Computed values

compound & space group & system & theory & remark & result \\
\hline
Zr5CN4 (010) & Immm & 9.1 Å film & DFT (r2SCAN) & - & mean density of states in a window of roughly ±0.2 eV centred on E_F 0.305 states/eV per atom \\
Sc2Zr3Ni2 & C2/m & - & DFT (r2SCAN) & - & mean density of states in a window of roughly ±0.2 eV centred on E_F 1.003 states/eV per atom \\
Ru2PtNiAl4 (110) & P4/mmm & 10.6 Å film & DFT-PBEsol & doubtful & mean density of states in a window of roughly ±0.2 eV centred on E_F 0.500 states/eV per atom \\
Ta4Ga2N (100) & Pbam & 10.8 Å film & HSEsol+SOC & - & mean density of states in a window of roughly ±0.2 eV centred on E_F 0.416 states/eV per atom \\
TaMo3C2N2 (11-20) & P-6m2 & 7.2 Å film & vdW-DF-cx & - & mean density of states in a window of roughly ±0.2 eV centred on E_F 0.486 states/eV per atom \\
Nb2Co & - & (101) film, about 10 Å thick, with Mn for the outermost Co & DFT (r2SCAN) & - & mean density of states in a window of roughly ±0.2 eV centred on E_F 1.183 states/eV per atom \\
CoAlGe (100) & P4/nmm & 11.7 Å film & DFT (LDA) & - & mean density of states in a window of roughly ±0.2 eV centred on E_F 0.562 states/eV per atom; spin polarization near E_F 2.69 %; largest local spin magnetic moment μ_spin 0.139 μB \\
TaPd3 (100) & P2_1/m & 9.5 Å film & hybrid DFT (HSE06) & - & mean density of states in a window of roughly ±0.2 eV centred on E_F 0.414 states/eV per atom \\
Ag3Al7 (110) & C2/m & 5.8 Å film & HSEsol & doubtful & mean density of states in a window of roughly ±0.2 eV centred on E_F 0.250 states/eV per atom \\
HfPtSe3Te & Cm & 2D form, 1 layer & r2SCAN+D3(BJ) & - & mean density of states in a window of roughly ±0.2 eV centred on E_F 0.183 states/eV per atom \\
Y2Zr2N3 (001) & C2/m & 5.5 Å film & r2SCAN+D3(BJ)-ATM+SOC & - & mean density of states in a window of roughly ±0.2 eV centred on E_F 0.912 states/eV per atom \\
AgCu4Al3 & P3m1 & - & hybrid DFT (HSE06) & - & mean density of states in a window of roughly ±0.2 eV centred on E_F 0.227 states/eV per atom \\
Sc2HfP2 & P4/mbm & (100) surface, 13.8 Å film & optB88-vdW & - & mean density of states in a window of roughly ±0.2 eV centred on E_F 0.934 states/eV per atom \\
Mn2Pd6Ag & C2/m & (100) surface, 4.1 Å film & DFT-PBEsol & not the ground state & mean density of states in a window of roughly ±0.2 eV centred on E_F 0.710 states/eV per atom; spin polarization near E_F -20.89 %; largest local spin magnetic moment μ_spin 4.108 μB \\
PtTe5 (100) & P2/m & 15.3 Å film & DFT-PBEsol & doubtful & mean density of states in a window of roughly ±0.2 eV centred on E_F 0.500 states/eV per atom \\
CoAgAl2 (110) & Fm-3m & 8.5 Å film & WC & - & mean density of states in a window of roughly ±0.2 eV centred on E_F 0.513 states/eV per atom \\
Mg6In2N (111) & Fm-3m & 20.4 Å film & DFT-PBEsol & - & mean density of states in a window of roughly ±0.2 eV centred on E_F 0.413 states/eV per atom \\
Au2Ag3 (100) & Fdd2 & 9.7 Å film & MS-PBEl & doubtful & mean density of states in a window of roughly ±0.2 eV centred on E_F 0.264 states/eV per atom \\
Ta2Pd (100) & P4/nmm & 8.2 Å film & DFT-PBEsol & - & mean density of states in a window of roughly ±0.2 eV centred on E_F 0.948 states/eV per atom \\
Ti3TaRu4 (110) & P4/mmm & 6.5 Å film & hybrid DFT (HSE06) & - & mean density of states in a window of roughly ±0.2 eV centred on E_F 0.540 states/eV per atom \\
U2PN2 (11-20) & P-3m1 & 7.5 Å film & DFT (LDA) & - & mean density of states in a window of roughly ±0.2 eV centred on E_F 1.883 states/eV per atom; spin polarization near E_F 65.35 %; largest local spin magnetic moment μ_spin 0.919 μB \\
SrCuZn3 & Cmcm & - & DFT (r2SCAN) & - & mean density of states in a window of roughly ±0.2 eV centred on E_F 0.531 states/eV per atom \\
Ti2NbZn3 (110) & P4/mmm & 7.9 Å film & DFT (r2SCAN) & - & mean density of states in a window of roughly ±0.2 eV centred on E_F 1.067 states/eV per atom \\
Pt3Au2 & - & (0001) film, about 12 Å thick ({111} on the underlying cubic axes) & DFT (LDA) & - & mean density of states in a window of roughly ±0.2 eV centred on E_F 1.140 states/eV per atom \\